DFT results

With DFT-r2SCAN, we obtain for hexagonal Nd5Si3C in P63/mcm, no. 193 a DOS at E_F of 0.93 per eV per atom. With DFT-r2SCAN, we obtain for Ba3Zn4Al4 in I-43m a DOS at E_F of 0.52 per eV per atom. Calculations on orthorhombic Zn6La5Sr in Cmmm, no. 65 with DFT-r2SCAN yield a DOS at E_F of 0.91 per eV per atom. With DFT-r2SCAN, we obtain for Ti5Nb3 in Pmm2 a DOS at E_F of 1.14 per eV per atom. With DFT-r2SCAN, we obtain for orthorhombic Zn6Mg6La in Immm, no. 71 a DOS at E_F of 0.27 per eV per atom. Calculations on cubic Rh4MgCa in F-43m, no. 216 with DFT-r2SCAN yield a DOS at E_F of 1.04 per eV per atom. With DFT-r2SCAN, we obtain for orthorhombic TiLaN2 in Pmmn, no. 59 a DOS at E_F of 0.39 per eV per atom. With DFT-r2SCAN, we obtain for rhombohedral Au2AgPdBa6 in R3, no. 146 a DOS at E_F of 0.65 per eV per atom. Calculations on tetragonal Sn2PdSrGe in I4mm, no. 107 with DFT-r2SCAN yield a DOS at E_F of 0.30 per eV per atom. With DFT-r2SCAN, we obtain for cubic RhMn2Si in F-43m, no. 216 a DOS at E_F of 0.75 per eV per atom. With r2SCAN+rVV10, we obtain for orthorhombic GaAg2BaSe4 in I222, no. 23 a DOS at E_F of 0.39 per eV per atom. Calculations on tetragonal IrRhO4 in I41md, no. 109 with DFT-r2SCAN yield a DOS at E_F of 0.54 per eV per atom. Calculations on Y6ZnTe5 in C2/m with r2SCAN+rVV10 yield a DOS at E_F of 0.36 per eV per atom. With DFT-r2SCAN, we obtain for tetragonal Al5ScY4 in P4/mmm, no. 123 a DOS at E_F of 0.34 per eV per atom. With DFT-r2SCAN, we obtain for Pd4Pt2Bi in C2/m a DOS at E_F of 0.89 per eV per atom. With DFT-r2SCAN, we obtain for monoclinic Sn4Ni2La3 in C2/m, no. 12 a DOS at E_F of 0.68 per eV per atom. Calculations on Sc3Rh2Zn in P4/mmm with DFT-r2SCAN yield a DOS at E_F of 0.41 per eV per atom. With DFT-r2SCAN, we obtain for orthorhombic Al6Pd5Ni in Immm, no. 71 a DOS at E_F of 0.32 per eV per atom. With DFT-r2SCAN, we obtain for trigonal Ag2PtY3 in P-3m1, no. 164 a DOS at E_F of 0.49 per eV per atom. With DFT-r2SCAN, we obtain for Ru3Ir in P63/mmc a DOS at E_F of 0.74 per eV per atom. Calculations on tetragonal AlTiLaGe2 in I-4m2, no. 119 with DFT-r2SCAN yield a DOS at E_F of 0.51 per eV per atom. Calculations on monoclinic IrLa4Ge in P21/m, no. 11 with DFT-r2SCAN yield a DOS at E_F of 0.86 per eV per atom. With DFT-r2SCAN, we obtain for CoPd2Al2 in Cmmm a DOS at E_F of 0.26 per eV per atom. With DFT-r2SCAN, we obtain for trigonal Zn2NaRb3F9 in P-3m1, no. 164 a DOS at E_F of 0.22 per eV per atom.